First-principles data

compound	case	functional	remark	result
the reaction Si2Cl6* → 2 SiCl3* on Si-terminated TaSi2(10-12) precovered with 17.7 Ta per nm²	1.53 nm² cell	r2SCAN+rVV10//rev-vdW-DF2	the same calculation in rev-vdW-DF2 missed its lab check on clean surfaces' barriers; the layer has a lower arrangement that the search missed; only an estimate, as no saddle converged; a reactant or product has no intact minimum; it binds differently on the clean surface	ETS(covered) − ETS(clean), both relative to the gas phase -1.98 eV
pristine Cu(111) after an uptake of 13.7 H atoms nm⁻²	recoil ejection of CuH from the surface, whole CuH group kicked away from the surface along its normal, ligands shared with neighbours included, 9 Cu-Cu, 2 Cu-H and 2 H-Cu surface bonds, Cu 0.79 Å below the topmost atom, 0.66 nm² slab cell at 0 K, single trajectory, 5.716 eV recoil	r2SCAN molecular dynamics	-	ΔE_pot(t = 132.57 fs) 5.03 eV; ΔE_pot(t = 180.97 fs) 5.18 eV
antipolar orthorhombic (Pbca) Hf0.5Zr0.5O2 with Sr on 3.12% of the cation sites and compensating vacancies on 1.56% of the O sites	clamped to the polar phase's (001) plane at -3% biaxial strain, in its own lowest orientation, one quasi-random Zr16Hf15SrO63 cell	r2SCAN+rVV10	-	effective CN of O 3.4; d_mean(O), bond length 2.130 Å
interstitial H near the interface of SiO2 on Si(110)	1.3 Å into the amorphous SiO2 from interface 1, bonded to 2 Si at charge +1, bonded to 1 Si at charge -1	HISS	one site in one model; shallow levels aren't counted; its rebonding leaves an atom further out short of a bond; its depth differs with its charge	stable charge state at the Si VBM 1 e; defect charge state with the Fermi level at the Si conduction band edge -1 e
amorphous In-Zn-O with In:Zn = 1:5	In atom (bonded to 6 O; 3.66 Å from the defect) at interstitial H (charge -1; as a hydroxyl; nearest metals Zn at 2.3 Å, Zn at 2.3 Å, Zn at 2.6 Å, In at 2.6 Å and In at 2.6 Å)	r2SCAN meta-GGA	such values missed their lab check, which had only other elements; a learned potential made the glass; metals trap two of the electrons, and in HSE06 such forms are almost never as stable as charge +1	nuclear quadrupole interaction constant C_Q(¹¹⁵In) -297 MHz; EFG asymmetry parameter η 0.23
amorphous In-Ga-O with In:Ga = 2:1	O atom (bonded to 3 In and 1 Ga; 2.93 Å from the defect) at interstitial H (charge +1; as a hydroxyl; nearest metals In at 2.5 Å, In at 2.5 Å, In at 2.8 Å, In at 3.0 Å and In at 3.1 Å)	r2SCAN meta-GGA	such values missed their lab check; a learned potential made the glass	nuclear quadrupole coupling constant C_Q of ¹⁷O 1.99 MHz; EFG asymmetry parameter η 0.23
amorphous In-Zn-O with In:Zn = 1:2	Zn atom (bonded to 4 O; 2.42 Å from the defect) at interstitial H (charge -1; as H on metal; nearest metals Zn at 1.6 Å, In at 2.2 Å, Zn at 2.4 Å, In at 3.1 Å and Zn at 3.1 Å)	r2SCAN meta-GGA	such values missed their lab check; a learned potential made the glass; usually not the lowest form at this charge	electric quadrupole interaction constant C_Q(⁶⁷Zn) -18.0 MHz; EFG asymmetry parameter η 0.55
two-layer WSSe stack with atomic planes Se, W, S, S, W, Se from bottom to top, in the intermediate stacking halfway between AbA BcB and AbA CaC	at 2 GPa vertical pressure, sites listed from the bottom up, capitals for anions	HSE06-D3(BJ) on r2SCAN+rVV10 geometries	not checked against measurements; sensitive to the layer spacing, which this method didn't relax	ΔH relative to AbA BcB 39.62 meV per unit cell
hydroxylated (1̄11) surface of monoclinic HfO₂, with 2.3 terminal and 2.3 bridging OH per nm²	one impact of a neutral 25 eV Ar atom, normal incidence, b = 0.89 Å and 1.97 Å to O atoms at 1.8 Å and 1.3 Å below the top respectively, Ts = 0 K, taken at maximum projectile force	r2SCAN molecular dynamics	the total energy wasn't well conserved; one trajectory, not a mean	projectile's kinetic energy 4.49 eV
H₂O₂ + In(OH)₂(OInCl₂(H₂O))(H₂O) = InCl₂(OOH)(H₂O) + In(OH)₃(H₂O) (aqueous, left to right)	purely implicit solvation in pure water, undissociated molecules at 1 M	r2SCAN-D4/SMD//B3LYP-D4	checked against only a few measurements	reaction free energy at 25 °C 49.1 kJ/mol
N₂H₄/fluorinated m-ZrO₂(1̄11) (18.0 F nm⁻²)	molecular adsorbate, areal density 0.75 nm⁻²	r2SCAN+rVV10	the surface is metastable, as it has a lower form; a bond of the surface opens	net QTAIM charge of the adsorbate 0.19 e; ΔE_vac on adsorption -0.25 eV
single ruthenium adatom at an A-type step, with its square microfacet, on Hf(0001)	-	transition-state theory on PBEsol	the same calculation in r2SCAN+rVV10 missed its lab check on barriers; the prefactor is assumed, and may be tenfold off	k_hop,down per path (T = 25 °C) 3700 s⁻¹; k_hop,down per path (T = 100 °C) 230000 s⁻¹; k_hop,down per path (T = 250 °C) 2.6e+07 s⁻¹; k_hop,down per path (T = 400 °C) 3.5e+08 s⁻¹